Calculated properties

Q: What does HSE06 give for ordered KBaAs0.25P0.75 (space group P-43m) (remark: doubtful: it includes the strain energy of another functional's geometry)?
A: The energy of mixing from KBaP and KBaAs in the F-43m structure is 1.059 meV/atom.